First-principles data

A 2D sheet of monoclinic ZnMoF6 (C2/m, #12) (2 layers thick) was studied in HSE03, where its theoretical band gap equals 1.93 eV. S at the As position (site 2 of 2) in tetragonal In4As3Sb (P-4m2, #115) (1 of 12 replaced) was studied in HSE06 hybrid DFT (remark: doubtful: it includes the strain energy of another functional's geometry), where its substitution energy equals 0.23 eV.